compound; case; theory; integrated spin density summed over all Al sites [electrons]; integrated spin density summed over all O sites [electrons]; integrated spin density summed over all Tc sites [electrons]
alpha-Al₂O₃; Tc_Al defect, q = +2, S = 1, approximate C1 symmetry; DD-PBE0 on HSE06 geometries; 0.04; 0.39; 1.57